First-principles data

bare rutile GeO2(110), ordered monolayer of the alcohol C8H18O (R-OH → RO* + H*, R = octyl, H* on a surface anion), 4.2 molecules/nm², 3 per cell by rev-vdW-DF2 (remark: sensitive to the slab's thickness; protons moved, so the layer isn't quite the equation's product) => number of gauche bonds in the tails 0 per cell, mean number of bonds to the surface 1 per molecule, mean bond length from the molecule's O to the surface's Ge 1.96 Å
unmodified NiAl (110) surface, ordered monolayer of the carboxylic acid C12H24O2 (R-COOH → RCOO* + ½ H2, R = undecyl), 3.46 molecules/nm², 2 per cell by rev-vdW-DF2 => number of gauche bonds in the tails 0 per cell, mean number of bonds to the surface 2 per molecule, mean bond length from the molecule's O to the surface's Al 1.90 Å
unmodified RuAl (110) surface, ordered monolayer of the phosphonic acid C10H6F17O3P (R-PO(OH)2 → RPO3H* + ½ H2, R = 1H,1H,2H,2H-perfluorodecyl), 3.19 molecules/nm², 2 per cell by rev-vdW-DF2 (remark: r2SCAN+rVV10's magnetism here may be an artefact) => number of gauche bonds in the tails 0 per cell, mean number of bonds to the surface 2 per molecule, mean bond length from the molecule's O to the surface's Al 1.91 Å, mean bond length from the molecule's O to the surface's Ru 2.29 Å
bare monoclinic ZrO2(001) substrate, ordered monolayer of the sulfonic acid C10H5F17O3S (R-SO3H → RSO3* + H*, R = 1H,1H,2H,2H-perfluorodecyl, H* on a surface anion), 3.73 molecules/nm², 1 per cell by rev-vdW-DF2 => number of gauche bonds in the tails 0 per cell, mean number of bonds to the surface 3 per molecule, mean bond length from the molecule's O to the surface's Zr 2.42 Å
hydroxylated rutile SnO2(110), with 4.7 terminal OH and 4.7 bridging OH per nm², ordered monolayer of the aminosilane C14H16F17NSi (O-H* + R-SiMe2(NMe2) → O-SiMe2R* + HNMe2, R = 1H,1H,2H,2H-perfluorodecyl), 2.33 molecules per nm², 1 per cell by rev-vdW-DF2 (remark: sensitive to the slab's thickness) => number of gauche bonds in the tails 0 per cell, mean number of bonds to the surface 1 per molecule, bond length from the molecule's Si to the surface's O 1.69 Å